[r2SCAN+rVV10] α-cristobalite SiO2(101) with 4.9 single silanols per nm², band of the antisymmetric Si-C stretch of CH3 bonded to Si (mixed with the rock of CH3 bonded to Si; skeletal bend at Si bonded to two C and two O; one mode per cell) at the reacting site after the step O-H* + SiMe3(OMe) → O-SiMe2(OMe)* + CH4, 1.6 nm² cell (remark: such values missed their lab check in r2SCAN+rVV10; the product may have lower forms): ν̃_harm = 813 cm^-1, harmonic frequency of the deuterated isotopologue (D replacing H) = 727 cm^-1
[rev-vdW-DF2] bare h-La2O3(0001), band of the Si-O stretch of O bonded to three La and Si (mixed with the rock of CH3 bonded to Si; skeletal bend at La bonded to six O; the lower in wavenumber of 2 such; one mode per cell) at the reacting site after the step SiMe3(NMe2) → SiMe3* + NMe2*, 1.2 nm² per periodic cell (remark: such values missed their lab check in r2SCAN+rVV10; the product may have lower forms): ν̃_harm = 777 cm^-1
[rev-vdW-DF2] bare Al(111), band of the symmetric N-C stretch of CH3 bonded to N (4 modes per cell) at the reacting site after the step Hf(NMe2)4 → Hf(NMe2)3* + NMe2*, 1.1 nm² cell (remark: such values missed their lab check in r2SCAN+rVV10; the product may have lower forms): harmonic vibrational frequency (intensity-weighted average) = 938 cm^-1
[DFT (PBEsol)] amine-functionalized monoclinic HfO2(001) (3.8 bridging NH2 per nm², 3.8 bridging OH per nm²), band of the umbrella of CH3 bonded to Si (3 modes per cell) at the reacting site after the step N-H* + SiMe3(NMe2) → N-SiMe3* + HNMe2, 1.1 nm² per periodic cell (remark: such values missed their lab check in r2SCAN+rVV10; the product may have lower forms): harmonic vibrational frequency (intensity-weighted average) = 1203 cm^-1
[rev-vdW-DF2] (0001)-oriented α-Al2O3 with a hydroxylated surface (15.3 bridging OH sites/nm²), band of the O-H stretch of hydrogen-bonded OH bonded to two Al (2 modes per cell) at the reacting site before the step O-H* + (O)2HfCl2* → (O)3HfCl* + HCl (earlier: HfCl4 binds at O-H and loses Cl as HCl, then the grafted group loses Cl as HCl to another O-H), 1.4 nm² per periodic cell (remark: such values missed their lab check in r2SCAN+rVV10): harmonic vibrational frequency (intensity-weighted average) = 3456 cm^-1
[HSE06 at r2SCAN's lattice] C (Fd-3m), Al on C's site next to interstitial C, charge -2, Cs symmetry, local vibrational mode: the 2nd highest of 5 found about its light atoms (remark: the defect has a further local mode, which wasn't calculated): ν_harm = 1629 cm^-1
[r2SCAN+rVV10] amorphous InGaZnO4 with 6.9 OH/nm², band of the skeletal bend at Si bonded to four O (mixed with the skeletal bend at O bonded to C and Si; the lower in wavenumber of 2 such; 5 modes per cell) at the reacting site after the step O-H* + Si(OEt)4 → O-Si(OEt)3* + EtOH, 1.2 nm² per periodic cell (remark: such values missed their lab check in r2SCAN+rVV10; one small patch, and a learned potential made the glass; the product may have lower forms; less sure, as it couples to atoms that were held): harmonic vibrational frequency (intensity-weighted average) = 392 cm^-1, harmonic frequency of the deuterated isotopologue (D replacing H) = 365 cm^-1
[HSE06 at r2SCAN's lattice] HZO (#7), hydrogen-hydrogen pair (H(i)–H(i)), polar orthorhombic phase, Hf and Zr in alternate (001) planes, charge -2, C1 symmetry, local vibrational mode: the highest of 6: harmonic wavenumber for a supercell of 96 lattice sites with single-k-point sampling = 1675 cm^-1
[rev-vdW-DF2] adsorbate-free Mo(110), band of the wag of H bonded to Mo and Si (2 modes per cell) at the reacting site after the step SiH2Cl2 → SiH2Cl* + Cl*, 1.1 nm² per periodic cell (remark: such values missed their lab check in r2SCAN+rVV10; the product may have lower forms): harmonic vibrational frequency (intensity-weighted average) = 342 cm^-1
[rev-vdW-DF2] otherwise H-covered Si(110), band of the antisymmetric deformation of CH3 bonded to Si (2 modes per cell) at the reacting site after the step SiH3CH3(g) → SiH3* + CH3* (at two bonded surface atoms (bare Si and bare Si)), 1.3 nm² cell (remark: the product may have lower forms): harmonic vibrational frequency (intensity-weighted average) = 1394 cm^-1
[DFT (PBEsol)] β-Si3N4(0001) with 6.0 NH2 and 6.0 NH per nm², band of the symmetric N-H stretch of weakly hydrogen-bonded NH2 bonded to Si (5 modes per cell) at the reacting site before the step N-MoF5* + N2H4 → N-MoF4(NHNH2)* + HF (earlier: MoF6 binds at N-H and loses F as HF; one surface proton had also moved), 1.5 nm² cell (remark: such values missed their lab check in r2SCAN+rVV10): harmonic vibrational frequency (intensity-weighted average) = 3407 cm^-1
[r2SCAN+rVV10] hydroxylated monoclinic ZrO2(001), with 7.5 bridging OH per nm², band of the O-H stretch of OH bonded to two Zr (3 modes per cell) at the reacting site before the step O-H* + MoO2Cl2 → O-MoO2Cl* + HCl, 1.1 nm² cell (remark: such values missed their lab check in r2SCAN+rVV10): harmonic vibrational frequency (intensity-weighted average) = 3812 cm^-1, anharmonic frequency (Morse estimate) = 3626 cm^-1, harmonic frequency of the deuterated isotopologue (D replacing H) = 2774 cm^-1
[PBEsol at r2SCAN's lattice] wurtzite GaN (P63mc), P on N's site next to P on N's site, charge 0, Cs symmetry, local vibrational mode: the 2nd highest of 4, in a phonon gap (remark: its lab check passed, but had no case like this): ν_harm = 470 cm^-1
[r2SCAN+rVV10] adsorbate-free Ag(111), band of the rock of CH3 bonded to N (mixed with the antisymmetric N-C stretch of CH3 bonded to N; the 3rd highest in wavenumber of 3 such; one mode per cell) at the reacting site after the step SiMe3(NMe2) → SiMe3* + NMe2*, 1.2 nm² per periodic cell (remark: such values missed their lab check in r2SCAN+rVV10; the product may have lower forms): ν̃_harm = 1041 cm^-1, harmonic frequency of the deuterated isotopologue (D replacing H) = 812 cm^-1
[HSE06 at r2SCAN's lattice] alpha-quartz germanium dioxide (#152), silicon substituting for germanium (Si(Ge)), charge 0, C2 symmetry, local vibrational mode: the 3rd highest of 10 (remark: its lab check passed, but had no case like this; may lie within the host's longitudinal optical band): ν_harm = 1041 cm^-1
[r2SCAN+rVV10] adsorbate-free Ir(111), loss peak (mostly the symmetric C-H stretch of CH3 bonded to Ir) in the infrared difference spectrum (after less before, reacting groups only, field normal to the surface, 20 cm-1 line width) of the step Me* → CH2* + H* (earlier: Me is adsorbed alone), 1.0 nm² per periodic cell (remark: such values missed their lab check in r2SCAN+rVV10; other bonds also changed, which the equation doesn't show; the product may have lower forms): ν̃_harm = 3003 cm^-1
[PBEsol at r2SCAN's lattice] zinc-blende indium phosphide, silicon-beryllium pair (Si(In)–Be(In)), charge 0, Cs symmetry, local vibrational mode: the 2nd highest of 12 found about its light atoms (remark: further local modes may be missing; the cell may be too small): harmonic wavenumber for a supercell of 64 lattice sites with single-k-point sampling = 452 cm^-1
[rev-vdW-DF2] (10-10) face of AlN whose topmost Al atoms each carry one OH and whose topmost N atoms each carry one H, band of the symmetric C-H stretch of CH3 bonded to N (5 modes per cell) at the reacting site after the step O-H* + Hf(NMe2)4 → O-Hf(NMe2)3* + HNMe2, 0.9 nm² per periodic cell (remark: the product may have lower forms): harmonic vibrational frequency (intensity-weighted average) = 2825 cm^-1
[HSE06 hybrid DFT] diamond-cubic Ge (Fd-3m), Si on Ge's site next to interstitial O, at the measured lattice, charge 0, Cs symmetry, local vibrational mode: the 2nd highest of 4: harmonic wavenumber for a supercell of 64 lattice sites with single-k-point sampling = 496 cm^-1
[RPBE at r2SCAN's lattice] 4H-SiC (P63mc), vanadium (V, which isn't a vacancy) on Si's site next to interstitial C, 4H polytype, charge 0, Cs symmetry, local vibrational mode: the 2nd highest of 3, an asymmetric Si-C-V stretch (remark: may lie within the host's longitudinal optical band): ν_harm = 993 cm^-1
[rev-vdW-DF2] adsorbate-free Rh(111), band of the Rh-F stretch of F bonded to Mo and Rh (mixed with the skeletal bend at Mo bonded to five F and three Rh; 2 modes per cell) at the reacting site after the step MoF6 → MoF5* + F*, 1.0 nm² per periodic cell (remark: such values missed their lab check in r2SCAN+rVV10; the product may have lower forms): harmonic vibrational frequency (intensity-weighted average) = 305 cm^-1
[DFT (PBEsol)] adsorbate-free W(110), band of the C-H stretch of CH bonded to two C and Ru (5 modes per cell) at the reacting site after the step RuCp2 → Ru(C5H5)* + C5H5*, 1.1 nm² per periodic cell (remark: such values missed their lab check in r2SCAN+rVV10; the product may have lower forms): harmonic vibrational frequency (intensity-weighted average) = 3162 cm^-1
[RPBE at r2SCAN's lattice] cubic yttrium oxide, aluminum-aluminum pair (Al(Y)–Al(Y)), charge 0, C1 symmetry, local vibrational mode: the 3rd highest of 3, mostly of atoms other than the defect's Al and Al (remark: its lab check passed, but had no case like this; the structure may be metastable in r2SCAN; may lie within the host's longitudinal optical band): ν_harm = 619 cm^-1
[r2SCAN meta-GGA] cubic Sc2O3 (Ia-3), vacancy of O next to interstitial H, charge -1, C1 symmetry, local vibrational mode: the 3rd highest of 3: ν_harm = 762 cm^-1, harmonic wavenumber for a supercell of 80 lattice sites with single-k-point sampling = 743 cm^-1